SevenNet-l3i5+D3(BJ) (machine-learned potential) run on BaAgNaSe2 [Cmme] finished: volume = 26.3 Å³/atom
DFT (r2SCAN) run on Zr4Ru2NiGa [R-3m], ε_[0001] = -0.8%, uniaxial finished: volume = 17.5 Å³/atom